Q: What does DFT-r2SCAN give for AgIr<sub>7</sub> in P4/mmm, no. 123 (ε<sub>biax</sub> = -0.5% in the (110) plane)?
A: The lattice constant a is 2.724 Å, the c is 15.63 Å, the density ρ is 20.82 g/cm³, the average nearest-neighbor distance is 2.680 Å, the min. Ir–1NN distance is 2.648 Å and the longest center-to-vertex distance in the Ir coordination polyhedron is 2.887 Å.